{"compound": "amorphous InGaZnO4", "system": "O atom (neighbours Ga at 1.80 Å (which has 4 O), Zn at 1.93 Å (4 O), In at 2.09 Å (5 O)), defect-free, quenched sample 1, rearranged to a lower form, 1 eV broadening, energy scale calibrated to ZnO's measured peak", "method": "r2SCAN with half a core hole", "remark": "not checked against measurements; a learned potential made the glass", "O K-edge XANES peak height (absolute cross section, peak 1 of 3) [Mb]": 0.81, "O K-edge XAS peak cross-section (peak 2 of 3) [Mb]": 1.15, "O K-edge XAS peak height (absolute cross section, 3rd of 3 peaks) [Mb]": 0.45}